monoclinic HfO2, complex formed by a Ba-on-Hf substitution and a Ta-on-Hf substitution, charge 0, spin 1/2, about C1 symmetry, nucleus: Hf with 7 O at 2.00 to 2.77 Å, 2.77 Å from the atom with the most spin / r2SCAN on HSE06 geometries (remark: this charge is never the stable one) / Voronoi spin population of the atom -0.009 electrons